At the HSE06-D3(BJ)//r2SCAN+rVV10 level, the ligand transfer Cl* + Si(CH3)3(NMe2) → NMe2* + SiCl(CH3)3, which hands NMe2 to a top Ni atom (originally bonded to 5 Cl) on NiCl2(10-14) (surface unit cell of 1.44 nm²) (remark: r2SCAN+rVV10 missed its lab check on barriers; its electronic state is in doubt) shows an intrinsic barrier from the adsorbed state of 2.02 eV, an energy of the transition state relative to the isolated reactants of 0.90 eV and an E_a,rev (from the adsorbed products) of 0.32 eV.

At the B2GP-PLYP-D3(BJ)//ωB97X-D3(BJ) level, the gas-phase dissociative electron attachment e⁻ + Fe(CO)4(OH2) → Fe(CO)3(OH2)⁻ (as loosely held pieces) + CO (remark: not checked against measurements; the double hybrid and the other functionals disagree; a ground state's spin is unsure; spin-contaminated; an electronic state is unsure) shows a minimum energy thermochemically required for the reaction at 0 K of 2.85 eV.

At the r2SCAN+rVV10//rev-vdW-DF2 level, the dissociation of adsorbed CH3C(CH3)OH into adsorbed CH3C(CH2)OH and H on Ni(111) (remark: not checked against measurements) shows a reaction energy for separately adsorbed reactants and products of -0.38 eV.

At the r2SCAN+rVV10 level, MoCl5 adsorbed on a full inhibitor layer of 1,3-dimethylimidazol-2-ylidene (bound by IMe → C5H7N2* + ½ H2; 2.6 per nm²), less one molecule per cell, on bare Mo(110) surface (1.54 nm² surface unit cell) shows a closest approach of the molecule's Cl to any surface Mo atom of 2.48 angstrom, a closest Mo···Mo contact between the adsorbed molecule and the surface of 2.60 angstrom, a Mo height of the precursor above the pristine layer's top heavy atom of -1.2 angstrom and an adsorbate net charge from Bader analysis of -2.19 e.

According to r2SCAN, chromium replacing rhodium at the intrinsic stacking fault on the (111) plane in Rh in No. 225 has a magnetic moment of the chromium atom on the lattice site closest to the fault of 2.52 μ_B and a magnetic moment of Cr far from the fault of 2.49 μ_B.

According to r2SCAN, the asymmetric 44.4° grain boundary (1 -11 5)/(-1 -1 1) (Σ21) in fcc Cu has a ΔV/A of 0.23 angstrom and a closest Cu-Cu approach of 2.31 angstrom.

According to r2SCAN, the N–Si complex (N(O)–Si(In)) in bixbyite In2O3 (charge state 0, at the In site coordinated by 6 O at 2.13–2.23 Å) (remark: such values missed their lab check) has an O 1s binding energy shift from the defect-free crystal in the initial-state approximation, for one atom 2.1 Å from the defect centre (lower value of 2 site types at this distance) of 0.12 eV, an O 1s BE(defective) − BE(pristine), initial state only, single atom, higher-valued of 2 kinds of site at 2.1 Å from the defect centre of 0.36 eV, an initial-state ΔBE(O 1s) vs. defect-free crystal (single atom at r = 2.2 Å from defect center) of 0.12 eV, an initial-state ΔBE(O 1s) vs. defect-free crystal (single atom at r = 2.8 Å from defect center) of -0.85 eV, an O 1s binding energy shift from the defect-free crystal in the initial-state approximation, for one atom 3.5 Å from the defect centre (lower value of 2 site types at this distance) of -0.23 eV and an O 1s BE(defective) − BE(pristine), initial state only, single atom, higher-valued of 2 kinds of site at 3.5 Å from the defect centre of 0.10 eV.

At the r2SCAN level, H interstitial in amorphous In-Ga-Zn-O (In:Ga:Zn = 4:2:3) (mean value for oxygen sites that each bond to 4 indium atoms) (remark: a learned potential made the glass; not checked against measurements) shows an energy relative to the average O site, charge +1 of 0.17 eV.

According to r2SCAN, interstitial C next to interstitial O in 4H-SiC in P63mc (4H polytype, charge +1, Cs symmetry, atom: the defect's C, with 2 C and 1 Si as neighbours) has an Einstein frequency along the stiffest axis (all other atoms fixed) of 1248 cm^-1, a single-atom vibrational frequency along the axis of intermediate stiffness with all other atoms frozen of 898 cm^-1 and a lowest principal Einstein frequency of the atom with the rest of the lattice held fixed of 317 cm^-1.

At the CCSD(T)//PBE0-D3(BJ) level, the gas-phase reaction MoF6 → MoF5 + F shows a reaction enthalpy at 298 K of 351.7 kJ mol⁻¹.

At the ωB97M-V without VV10//ωB97X-D3(BJ) level, gaseous SiEt(OMe)3 (name: ethyltrimethoxysilane) shows a dipole moment of 1.11 D.

At the LDA level, layered hexagonal GaN doped with 16.7 cat% In, held flat (σ = 0, single SQS configuration, Ga40In8N48) (remark: not checked against measurements) shows a relative energy with respect to the wurtzite phase of 457.4 meV per formula unit.

At the r2SCAN level, an O atom (bonded to 1 Ga and 3 Zn; 3.94 Å from the defect) at interstitial H (charge -1; as H on metal; nearest metals Zn at 1.6 Å, Zn at 1.9 Å, Zn at 2.6 Å, Zn at 2.8 Å and Zn at 2.9 Å) in amorphous phase of In-Ga-Zn-O with 1:1:4 cation stoichiometry (remark: such values missed their lab check; a learned potential made the glass; usually not the lowest form at this charge; includes a lasting rearrangement of the glass) shows a nuclear quadrupole coupling constant C_Q of ¹⁷O of 2.45 MHz and a quadrupolar asymmetry parameter η_Q of 0.80.

At the r2SCAN on r2SCAN+rVV10 geometries level, intact adsorbed MoF6 on bare monoclinic HfO2(-111) (coverage 0.76 per nm²) (remark: at best metastable, as a reacted form is lower) shows a ΔE_vac relative to the adsorbate-free surface of 0.45 eV.

At the r2SCAN level, a free-standing (111) slab, 0.51 nm thick, of CoSi2 in No. 225 (5 atomic planes, both surfaces truncated at the Si plane 1.53 Å above the next Si plane, current in the [1-21] direction at 300 K) (remark: not checked against measurements) shows a conductance per unit width in the ballistic limit (Fermi energy shifted by -0.2 eV) of 6.21 G₀/nm, a conductance per unit width in the ballistic limit (Fermi energy shifted by -0.1 eV) of 6.11 G₀/nm, a conductance per unit width in the ballistic limit (Fermi energy shifted by +0.1 eV) of 5.39 G₀/nm and a conductance per unit width in the ballistic limit (Fermi energy shifted by +0.2 eV) of 5.55 G₀/nm.

According to PBEsol, anatase TiO2 with 1 Y for Ti and 1 Ta for Ti in 8 formula units (lowest arrangement found, stress-free, space group P1, the ideal anatase cell's axes a ≤ b) (remark: not checked against measurements) has a unit cell parameter a of 3.784 angstrom, a b lattice parameter of 3.843 angstrom, a lattice parameter c of 10.094 angstrom, a volume per formula unit of 36.70 Å³ and a max(abs(α − 90°), abs(β − 90°), abs(γ − 90°)) of 0.4 °.

According to r2SCAN on r2SCAN+rVV10 geometries, a C atom (bonded to 3 C and Ru; one of 3 alike) of intact adsorbed (2,4-dimethylpentadienyl)(ethylcyclopentadienyl)ruthenium on pristine Ru(0001) (0.99 nm⁻² coverage) (remark: partly dissociated, with a bond stretched by over 18%) has a ground-state q_Bader(C) of -0.12 e, a Bader charge on C in the core-hole state, including the charge of the hole of -1.11 e, an extra electrons in the adsorbate's Bader volumes with the core hole relative to the ground state (overestimate of charge transfer) of 0.88 and a range (max − min) of C 1s shifts over like atoms in the initial-state approximation of 0.27 eV.

According to r2SCAN, the jump of one solute Pd atom into a neighboring W vacancy in W in Im-3m (2.74 Å jump with fractional vector 0.5, 0.5, 0.5) (remark: not checked against measurements) has a migration energy E_m of 0.95 eV.

According to r2SCAN+rVV10, the etch step (*N)2(*NH)Si(NH2) + HF(g) → (*N)2(*NH)SiF + NH3(g) (HF replacing NH2) on a-Si3N4 (NH2 areal density = 4.3 nm⁻², NH areal density = 4.3 nm⁻²) (four-coordinate Si site, Si-N = 1.71/1.71/1.81/1.85 Å in the initial state, 1.71 Å bond dissociates, 1.16 nm² periodic cell) (remark: not checked against measurements; its edge-sharing tetrahedra may be unusually reactive; one patch of a glass that a learned potential made; one site of one small amorphous model; other bonds change too; the surface is metastable, as it has a lower form) has a reaction energy from separated reactants to separated products of -0.92 eV, a reaction energy before product desorption (relative to isolated reactants) of -1.50 eV and a desorption energy E_des of the volatile product of 0.58 eV.

At the scalar-relativistic r2SCAN level, the Ne–Ta pair (neutral atoms, isolated) (lowest state found, referenced to the free atoms) (remark: not checked against measurements) shows an energy relative to the separated atoms at R = 0.25 Å of 6978.1 eV, an energy relative to the separated atoms at R = 0.3 Å of 4489.9 eV, an energy relative to the separated atoms at R = 0.35 Å of 2975.1 eV, an energy relative to the separated atoms at R = 0.4 Å of 2049.3 eV, an energy relative to the separated atoms at R = 0.45 Å of 1458.6 eV and an energy relative to the separated atoms at R = 0.5 Å of 1060.4 eV.

At the r2SCAN on r2SCAN+rVV10 geometries level, an Al atom (bonded to 3 N) of gaseous tris(dimethylamido)aluminium (Al(NMe2)3) (one molecule in free space) shows a ground-state q_Bader(Al) of 2.36 e and a Bader charge on Al in the core-hole state, including the charge of the hole of 2.58 e.

According to r2SCAN, an O atom (bonded to 1 In and 2 Ga at 1.86 to 2.16 Å) in InGaZnO4 (amorphous, low density, 4.75 g/cm³) (undefected host, quenched structure no. 2) (remark: such values missed their lab check; a learned potential made the glass) has a nuclear quadrupole coupling constant C_Q of ¹⁷O of 5.04 MHz and a quadrupolar asymmetry parameter η_Q of 0.48.

At the transition-state theory on optB88-vdW//r2SCAN+rVV10 level, the reaction O-H* + HfCpCl3 → O-HfCl3* + CpH (HfCpCl3 = trichloro(cyclopentadienyl)hafnium) at a full inhibitor layer of acetic acid (bound by AcOH + OH* → C2H3O2* + H2O; 3.4 per nm²) on amorphous SiO2 with 4.1 OH/nm² (surface cell area 1.45 nm², p = 10 Pa) (remark: not checked against measurements; one patch of a glass that a learned potential made; the slab has a lower form; with estimated vibrations) shows a log10 of the site-normalised net rate (s⁻¹) at 150 °C, parallel reactions not considered of -18.1, a log10 of the site-normalised net rate (s⁻¹) at 250 °C, parallel reactions not considered of -15.1 and a log10 of the site-normalised net rate (s⁻¹) at 350 °C, parallel reactions not considered of -13.1.

At the rev-vdW-DF2 on r2SCAN+rVV10 geometries level, one CH4 molecule in organosilicate glass (SiCOH) with one methyl group to each Si (modelled as Si22C22O33H66) (at one cell's lowest site, centred 2.81 Å from the nearest atom of the undisturbed glass, closest contact H to H 2.43 Å) (remark: not checked against measurements; the glass is a bond-switching model) shows a dissolution energy (referenced to the free gas, negative if favorable) of -0.30 eV.